{"compound": "α-alumina", "space_group": "R-3c", "system": "Ga substituting for Al (Ga_Al), charge -1, spin 1/2, about C3 symmetry, nucleus: Al with 6 O at 1.85 to 1.99 Å, 4.92 Å from the atom with the most spin, mean of 3 alike", "method": "PBEsol on HSE06 geometries", "remark": "this charge is never the stable one; the isotropic part lacks core polarization", "a_iso(²⁷Al) [MHz]": 10.2, "axial part b of the aluminum-27 hyperfine interaction (A∥ = A_iso + 2b) [MHz]": 0.17}
{"compound": "aluminum nitride (AlN)", "system": "C substituting for Al (C_Al), charge +2, spin 1/2, about Cs symmetry, nucleus: Al with 4 N at 1.86 to 1.88 Å, 1.88 Å from the atom with the most spin, mean of 2 alike", "method": "hybrid DFT (HSE06)", "remark": "the isotropic part lacks core polarization", "a_iso(²⁷Al) [MHz]": -28.9, "axial part b of the aluminum-27 hyperfine interaction (A∥ = A_iso + 2b) [MHz]": 1.25}